Simulation summary

## gas-phase reaction MgCp(SiMe3) → MgCp + SiMe3
ωB97M-V//PBE0-D3(BJ) results
remark: not checked against measurements
bond dissociation enthalpy at 298 K: 252.4 kJ/mol
Gibbs energy of reaction at 298 K and 1 bar: 210 kJ/mol
Gibbs energy of reaction at 500 K and 1 bar: 179 kJ/mol
Gibbs energy of reaction at 700 K and 1 bar: 148 kJ/mol